{"compound": "ceria (cerium dioxide)", "space_group": "Fm-3m, cubic", "system": "substitutional Au impurity at the Ce site", "method": "r2SCAN with HSE06 band edges", "remark": "a lower state may be missing", "lowest stable net charge [e]": -3}
{"compound": "MgZn7Se8", "space_group": "No. 216", "system": "Sb_Zn center, alloy with ordered site occupancy, 4b crystallographic site with 4 adjacent selenium atoms, 2.47 Å away on average", "method": "hybrid DFT (HSE06)", "remark": "a charge may not be stable", "lowest stable net charge [e]": -1}
{"compound": "trigonal YOF", "system": "Co_Y center", "method": "hybrid DFT (HSE06)", "remark": "a charge may not be stable; the carriers may be the host's own; a further charge may be stable; this method missed its lab check", "lowest stable net charge [e]": -3}
{"compound": "GaAl7N8", "space_group": "No. 8", "system": "Br_N center, ordered alloy, Wyckoff position 4b coordinated by 3 Al and 1 Ga atoms at 1.90 Å on average", "method": "DD-RSH-CAM", "remark": "a charge may not be stable", "lowest stable net charge [e]": -1}
{"compound": "YAG (Y3Al5O12)", "space_group": "Ia-3d", "system": "interstitial Ar", "method": "r2SCAN with HSE06 band edges", "remark": "the carriers may be the host's own; a lower state may be missing; a further charge may be stable", "lowest stable net charge [e]": 0.00}
{"compound": "Ge4SeS3", "space_group": "No. 2", "system": "Pt_Ge center, ordered alloy, Wyckoff 2i, site coordination 2 S + 1 Se, d_avg = 2.48 Å", "method": "DD-RSH-CAM", "remark": "a further charge may be stable", "lowest stable net charge [e]": -2}
{"compound": "InAl3As4", "space_group": "P-43m", "system": "interstitial Mg, an ordered alloy", "method": "DD-RSH-CAM", "remark": "a further charge may be stable; a lower state may be missing; the guest may have taken a host atom's site; this method missed its lab check", "lowest stable net charge [e]": 0.00}
{"compound": "rock-salt PbSe", "space_group": "Fm-3m", "system": "interstitial C", "method": "r2SCAN+rVV10 with HSE06 band edges", "remark": "a lower state may be missing; a further charge may be stable; this method missed its lab check", "lowest stable net charge [e]": -1}
{"compound": "Ga3AlP4", "space_group": "P-43m", "system": "Re on Al's site, an ordered alloy", "method": "hybrid DFT (HSE06)", "lowest stable net charge [e]": -1}
{"compound": "ZrSiO4", "space_group": "No. 141", "system": "Ti_i center", "method": "r2SCAN with HSE06 band edges", "remark": "a lower state may be missing; the carriers may be the host's own; a charge may not be stable", "lowest stable net charge [e]": -2}
{"compound": "hexagonal La2O3", "space_group": "No. 164", "system": "Ba_La center", "method": "DD-RSH-CAM", "remark": "a further charge may be stable; this method missed its lab check", "lowest stable net charge [e]": -1}
{"compound": "AlSb", "space_group": "No. 216", "system": "Mn_i center", "method": "hybrid DFT (HSE06)", "remark": "a lower state may be missing; the guest may have taken a host atom's site; this method missed its lab check", "lowest stable net charge [e]": -1}
{"compound": "HfZrO4", "space_group": "No. 2", "system": "W_i center, atomically ordered alloy", "method": "DD-RSH-CAM", "remark": "a lower state may be missing; this method missed its lab check", "lowest stable net charge [e]": -2}
{"compound": "zinc-blende ZnSe", "system": "Re_Zn center", "method": "DD-RSH-CAM", "lowest stable net charge [e]": 0.00}
{"compound": "cristobalite-like GeSe2", "space_group": "No. 122", "system": "Pt_Ge center", "method": "r2SCAN+rVV10 with HSE06 band edges", "remark": "a charge may not be stable; a further charge may be stable", "lowest stable net charge [e]": -4}
{"compound": "polar orthorhombic ZrO2", "system": "Rh_Zr center", "method": "r2SCAN with HSE06 band edges", "lowest stable net charge [e]": -5}
{"compound": "ScAl7N8", "space_group": "No. 8", "system": "vanadium-for-Al substitution, chemically ordered alloy, 2a site, 4 N neighbors, mean bond length 1.91 Å", "method": "DD-RSH-CAM", "remark": "a charge may not be stable; this method missed its lab check", "lowest stable net charge [e]": -2}
{"compound": "luzonite Ga3AlAs4", "space_group": "No. 215", "system": "Si_i center, atomically ordered alloy", "method": "DD-RSH-CAM", "remark": "a charge may not be stable; a lower state may be missing; a further charge may be stable; this method missed its lab check", "lowest stable net charge [e]": -2}
{"compound": "tetragonal BaTiO3", "system": "Ir_Ti center", "method": "hybrid DFT (HSE06)", "remark": "the perfect host is probably unstable at 0 K", "lowest stable net charge [e]": -1}
{"compound": "Al2SbAs", "space_group": "No. 115", "system": "Re_Al center, atomically ordered alloy", "method": "r2SCAN+rVV10 with HSE06 band edges", "lowest stable net charge [e]": 0.00}
{"compound": "BiSbTe3", "space_group": "No. 10", "system": "Ga_Sb center, atomically ordered alloy", "method": "r2SCAN+rVV10 with HSE06 band edges", "remark": "a further charge may be stable; a charge may not be stable; a lower state may be missing; this method missed its lab check", "lowest stable net charge [e]": -2}
{"compound": "MgZn3Se4", "space_group": "No. 215", "system": "Si_Se center, atomically ordered alloy", "method": "hybrid DFT (HSE06)", "remark": "a further charge may be stable; a charge may not be stable", "lowest stable net charge [e]": -2}
{"compound": "Al8SbAs7", "space_group": "No. 216", "system": "C_i center, atomically ordered alloy", "method": "hybrid DFT (HSE06)", "remark": "a charge may not be stable; a lower state may be missing; this method missed its lab check", "lowest stable net charge [e]": -2}
{"compound": "Zn4SeS3", "space_group": "No. 215", "system": "P_S center, atomically ordered alloy", "method": "DD-RSH-CAM", "remark": "this method missed its lab check", "lowest stable net charge [e]": -1}